Calculated properties

Calculations on the Nb_Hf–H_i pair in monoclinic HfO2 (charge -1, spin 1/2, about C1 symmetry, nucleus: Nb with 1 H at 1.76 Å and 7 O at 2.08 to 2.32 Å, part of the defect and with the most spin) with PBEsol on HSE06 geometries yield a site spin magnetisation (Voronoi-cell integration) of 0.699 electrons. Calculations on the band of the C-H stretch of CH bonded to two C and Ta (one mode per cell) at the reacting site after the step RuCp2 → Ru(C5H5)* + C5H5* on bare Ta(110) surface (A_cell = 1.2 nm²) with GGA-PBEsol (remark: not checked against measurements; the product may have lower forms) yield an IR intensity per cell from the dynamic dipole normal to the surface of 0.0 km/mol. Calculations on the reaction Ru(MeCp)2* → Ru(MeCp)* + (MeCp)* on Ru(0001) precovered with 7.5 O per nm² (lateral cell area: 1.59 nm²) with harmonic transition-state theory on optB88-vdW//rev-vdW-DF2 (remark: the same calculation in rev-vdW-DF2 missed its lab check on clean surfaces' barriers; DFT didn't follow the whole path; may be too fast, as any rise to the separated fragments isn't counted) yield a log10 of the rate constant of the forward reaction in s⁻¹ at 200 °C of -5.5, a log10 of the rate constant of the forward reaction in s⁻¹ at 300 °C of -2.2, a log10 of the rate constant of the forward reaction in s⁻¹ at 400 °C of 0.0 and a base-10 logarithm of the reaction probability per incident gas molecule at 300 °C, if not blocked by the layer of -7.5. Calculations on an O atom (bonded to 1 In and 3 Zn; 2.90 Å from the defect) at an O vacancy holding one H (charge -1; as H on metal; the missing O was bonded to 4 Zn; nearest metals Zn at 1.9 Å, Zn at 1.9 Å, Zn at 2.0 Å, Zn at 2.5 Å and In at 3.0 Å) in non-crystalline In-Zn oxide of metal composition In:Zn = 1:5 with r²SCAN (remark: not checked against measurements; a learned potential made the glass; it may ionize in a larger cell; metals trap two of the electrons, and in HSE06 such forms are almost never as stable as charge +1; without the cell's charged background, about 0.2 eV higher per unit of positive charge; with the core hole its sign may differ) yield an O 1s binding energy shift without final-state effects, relative to the O average in the defect-free film of -0.20 eV and an initial-state chemical shift of the O 1s XPS binding energy from the same atom's defect-free value of -0.17 eV. Calculations on oxygen adatom on Si-terminated MoSi2(112) (tetragonal) bearing 9.7 preadsorbed CO groups per square nanometre (lateral cell area: 1.24 nm²) with rev-vdW-DF2 (remark: the surface itself rearranges; an adsorbed state may be short-lived; the layer has a lower arrangement that the search missed; may include a further rebuilding of the surface) yield a d(O_ads–Si_surf), shortest of 1.70 Å. Calculations on a Ta atom (in C12H29N3Ta; bonded to 3 N, and to 2 O of the surface) of the adsorbed product of the step O-H* + Ta(NtBu)(NEt2)3 → O-Ta(NtBu)(NEt2)2* + HNEt2 on hydroxylated (-111) surface of monoclinic ZrO2 with 4.5 bridging OH groups per nm² (surface coverage 0.75 nm⁻²) with r2SCAN+rVV10 (remark: the product may have lower forms) yield a smallest bonded Ta–N distance of 1.94 Å, a longest Ta–N bond of 2.03 Å, a d_min(Ta_ads–O_surf) of 1.88 Å, a longest Ta–O bond length to the surface of 2.14 Å and a height h above the top non-H atom of the adsorbate-free slab of 1.1 Å. With r2SCAN+rVV10, we obtain for the reaction Si-O + NH3 → Si-NH2 + H-O of one molecule with one Si-O bond in glassy HfSiO4 (at one 1.59 Å bond picked for a low product, with the attacked Si bonded to 4 O, and the leaving O to 1 Si and 1 Hf at an angle of 103° to the bond, with the molecule beside it, before it reacts) (remark: a learned potential made the glass) a Si–O distance (attacked atom to leaving atom) of 1.66 Å, a distance of the molecule's nitrogen atom from the attacked silicon atom of 1.94 Å, a r(N_mol···H_transferred) of 1.02 Å and a distance between the leaving O and the transferred H of 2.38 Å. Calculations on the protonolysis reaction TaFI4(g) + HF(g) → TaF2I3(g) + HI(g) with transition-state theory with Eckart tunneling on r2SCAN-D4//ωB97X-D3(BJ) (remark: the same calculation in ωB97M-V missed its lab check on rates) yield a log10 of the high-pressure-limit rate constant (cm³ molecule⁻¹ s⁻¹) at 100 °C of -11.8, a log10 of the high-pressure-limit rate constant (cm³ molecule⁻¹ s⁻¹) at 200 °C of -12.0, a log10 of the high-pressure-limit rate constant (cm³ molecule⁻¹ s⁻¹) at 300 °C of -12.2 and a log10 of the high-pressure-limit rate constant (cm³ molecule⁻¹ s⁻¹) at 400 °C of -12.2. Calculations on CoSi2(111)/wurtzite AlN(000-1) coincidence interface with Si and N terminations respectively, Sb on a Si site (substituting for Si 2.0 Å from the interface plane, one solute atom per 1.10 nm², matched at 9:13 surface cells, rotated by 13.9°, AlN strained by 0.7% and 0.7%) with r²SCAN (remark: not checked against measurements; an idealized interface, with no sites tried inside the AlN; the solute relaxes over 1 Å off that site) yield an energy change on moving the solute from a substitutional site in bulk CoSi2 to the segregation site of -0.42 eV. Calculations on perovskite SrTiO3 with 2 Ba for Sr and 2 Hf for Ti in 8 formula units (one quasi-random cell, stress-free, space group Cc, pseudocubic axes a ≤ b ≤ c, single domain at 0 K and fixed strain) with r2SCAN+rVV10 with PBEsol's Born charges and ε∞ (remark: this method missed its lab check; the cell is polar, so this may be a frozen ferroelectric's response; omits the quantum motion that keeps real SrTiO3 non-polar) yield a lowest principal static k-value of 40.7, a median eigenvalue of the static permittivity tensor εs of 85.0 and a static dielectric constant κ along the highest-permittivity principal axis of 90.9. Calculations on interstitial Ru in 4H-SiC in P63mc (net spin 1 μB at charge +1 and 0 μB at charge 0, in a metastable form at charge +1) with DD-r2SCAN (remark: one charge is never the lowest (negative U); such barriers missed their lab check, and real ones can be far lower) yield a classical electron capture barrier at charge +1 from the configuration coordinate diagram of 0.92 eV, a Marcus electron-capture barrier, q = +1 of 1.03 eV and a ΔEb for h⁺ capture (Marcus), initial charge state 0 of 0.80 eV. Calculations on the reaction B-O-H* + Ti(OMe)4 → B-O-Ti(OMe)3* + MeOH (next cycle's ligand exchange; following O-H* + BCl3 → O-BCl2* + HCl and then O-BCl2* + H2O → O-BCl(OH)* + HCl and then O-BCl(OH)* + H2O → O-B(OH)2* + HCl; the grafted B is bonded to one O of the surface) on α-cristobalite SiO2(101) with 4.9 single silanols per nm² (1.63 nm² cell) with HSE06-D3(BJ)//r2SCAN+rVV10 with a ωB97M-V cluster correction (remark: r2SCAN+rVV10 missed its lab check on barriers) yield an energy barrier relative to the adsorbed reactants of 0.62 eV, a barrier height measured from the separated reactants of -0.68 eV, a back-reaction barrier from the surface-bound products of 0.54 eV and an overall energy barrier including desorption (largest rise from any state to a subsequent one) of 0.76 eV. Calculations on the reaction ScCp2Cl* → ScCp2* + Cl* on Sc/Si-terminated ScSi(010) (axes c < a < b) with rev-vdW-DF2 (remark: this method puts whole depositions too far uphill) yield a reaction energy with each species adsorbed separately of -0.10 eV. With RPBE ΔSCF on r2SCAN+rVV10 geometries, we obtain for a surface Ti atom (bonded to H and 9 Ti, and to N of the adsorbate; 0.1 Å above the adsorbate-free surface's top heavy atom) beside the adsorbed product of the step NH3 → NH2* + H* (NH3 dissociates at a bond to H) on pristine Ti(0001) (surface coverage 0.84 nm⁻²) (remark: its lab check passed, but had no case like this; the product may have lower forms) a BE(Ti 2p3/2) relative to the Fermi edge with single-line experimental calibration of 453.86 eV and a Ti 2p3/2 binding energy shift relative to the substrate peak of 0.12 eV. With r²SCAN, we obtain for Co at the coincidence interface of Rh(111) with bcc Ta(110) (one solute atom per 0.75 nm², matched at 6:5 surface cells, rotated by 19.5°, Ta strained by -0.4% and -2.4%) (remark: this method missed its lab check; an idealized interface, with no sites tried inside the Ta; the host has moments that may be an artifact; the conductor would break within itself first) a Rice-Wang ΔW_sep per solute, solute retained on the cleaved Ta surface (< 0 embrittling) of 0.08 eV and a work of separation with solute minus that without, per area (solute on the Ta side of the fracture) of 0.02 J m⁻². Calculations on an O atom (neighbours In at 2.10 Å (which has 6 O), In at 2.22 Å (4 O), In at 2.32 Å (6 O), In at 2.36 Å (6 O); 2.91 Å from the defect) at an O vacancy with one H 2.4 Å away (charge 0; as H on metal; the missing O was bonded to 1 In and 2 Ga; the metals nearest to the vacant site are In at 1.8 Å, In at 2.4 Å, Ga at 2.6 Å, Zn at 3.0 Å and Ga at 3.5 Å) in amorphous In-Ga-Zn oxide (In:Ga:Zn = 2:1:1) with LAK on r2SCAN geometries (remark: not checked against measurements; a learned potential made the glass; this form is never the stable one in HSE06) yield a ¹⁷O isotropic hfcc of -70.0 MHz, a principal ¹⁷O hyperfine coupling constant of smallest magnitude of -48.0 MHz, an oxygen-17 principal hyperfine parameter A of intermediate magnitude of -49.0 MHz and a ¹⁷O hyperfine principal value (largest in magnitude) of -113 MHz. Calculations on diffusion of the Ti vacancy in bulk C54 TiSi2 with rev-vdW-DF2 (remark: the same calculation in r2SCAN missed its lab check) yield a migration energy (Em) of 3.67 eV. Calculations on CH2CHN(CH2)CH2 adspecies on the Al termination of Ni2Al3(10-11) with RPBE//rev-vdW-DF2 (remark: the same calculation in rev-vdW-DF2 missed its lab check) yield a reaction energy to form it from the gases CH4, NH3 and H2 of 4.53 eV. Calculations on Ir on Ti's site in tetragonal SrTiO3 in I4/mcm (charge +1, spin 1, about C1 symmetry, nucleus: Sr with 12 O at 2.64 to 2.87 Å, 3.4 Å from the atom with the most spin) with r2SCAN on HSE06 geometries (remark: some of the distortion may be the host's own; the isotropic part lacks core polarization) yield an isotropic hyperfine interaction constant A_iso for ⁸⁷Sr of -1.11 MHz and a ⁸⁷Sr anisotropic hyperfine coupling b (A∥ = a + 2b) of -0.18 MHz. With HSE, we obtain for B on Mg's site next to Li on Mg's site in MgO in Fm-3m (in its lowest form at each charge) (remark: the supercell may bias an open shell's anisotropy; not checked against measurements) a minimum dE_f/dε over defect orientations for biaxial tensile strain in the (001) plane, q = -1, EF at the VBM of -30 meV/%, a (dE_f/dε_∥)_max over orientations, (001) biaxial strain, tension positive, q = -1, EF = E_VBM of 2 meV/%, a rate of change of the formation energy with uniaxial-stress tensile strain along [110], q = -1, Fermi energy at the valence band edge, lowest value over orientations of -47 meV/% and a max ∂E_form/∂ε for [110] uniaxial stress, tension positive, maximum taken over orientations, charge state q = -1, εF = VBM of 41 meV/%. Calculations on Ge-O bond cleavage in GeH(SiH3)2-OH by OH⁻(aq), with GeH(SiH3)2-OH as a model cluster for SiGe (microsolvated by 3 extra waters, 1 mol/L etchant, associative route) with LC-ωPBE-D3(BJ)/SMD//B3LYP-D4 (remark: this method missed its lab check) yield a ΔG‡(25 °C, largest rise from reactants or any earlier minimum) of 41.8 kJ mol⁻¹ and a log₁₀(k_TST/s⁻¹) per bond (25 °C, [etchant] = 1 M) of 5.5. With HSE06 on r2SCAN geometries, we obtain for an In atom (bonded to 5 O and 1 H; to 5 O without the defect; 1.95 Å from the defect) at an O vacancy with one H 2.6 Å away (charge -1; as H on metal; the missing O was bonded to 3 In and 1 Zn; the metals nearest to the vacant site are Ga at 1.7 Å, In at 1.7 Å, In at 2.5 Å, In at 2.9 Å and Zn at 3.2 Å) in amorphous multicomponent oxide with In, Ga and Zn cations in a mole ratio of 4:1:1 (remark: such values missed their lab check, which had only other elements; a learned potential made the glass; metals trap two of the electrons, and in HSE06 such forms are almost never as stable as charge +1) a ¹¹⁵In NMR quadrupolar coupling parameter C_Q of 202 MHz. Calculations on an ordered monolayer of the thiol C6H5F9S (R-SH → RS* + ½ H2, R = 1H,1H,2H,2H-perfluorohexyl) on pristine Cu(100) (2.25 molecules/nm², 1 per cell) with optB88-vdW on rev-vdW-DF2 geometries (remark: not checked against measurements; without the metal adatoms that real thiolates bind) yield a per-molecule reaction energy ΔEr (from the uncoated surface and gaseous reactant, ΔEr < 0 favorable) of -2.09 eV. Calculations on P on Se's site in zinc-blende ZnSe in F-43m (net spin 0 μB at charge +1 and 1 μB at charge 0) with r²SCAN (remark: one charge would lose its carrier to a band; such values missed their lab check) yield a reorganization energy in charge state 0, from the optimized geometry of charge state +1 of 2.68 eV.